Computed values

compound, symmetry, system, theory, remark, result
tetragonal Ta3Ni4, I4/mmm, -, GGA-PBEsol, -, energy of formation -0.29 eV/atom
orthorhombic Fe3Pd5, Cmmm, ferromagnetic (100) planes stacked antiferromagnetically, LAK, doubtful: it includes the strain energy of another functional's geometry, energy relative to the ferromagnetic start 64.04 meV per Fe atom
monoclinic Cu2HgPbS3Se, Cc, -, PET-OMAD-S (machine-learned potential), -, transverse speed of sound in a polycrystal 1.555 km/s; elastic Debye temperature 185.6 K
rhombohedral InScZnO4, R3m, (0001)-plane biaxial strain: -1%, r²SCAN, -, strain normal to the (0001) plane 0.829 %